Simulation summary

* La2Rh2Pd2BiSbAs2 in No. 11, SL with (m, n) = (2, 2): DFT-r2SCAN electronic density of states near the Fermi level (within about 0.4 eV) 0.412 states/eV per atom
* BiInO3 in P63/mmc: mBJ conduction-band effective mass 0.51 m₀
* BeAl2Te4 in No. 82: DD-PBE0 calculated band-gap energy 2.39 eV
* Ti2CoAl2 in No. 107: DFT-r2SCAN lattice constant a 2.800 Å, lattice constant c 18.43 Å, density ρ 4.794 g/cc, nearest-neighbor distance averaged over all atoms 2.610 Å, average bond length from Co to its 12 closest atoms 2.598 Å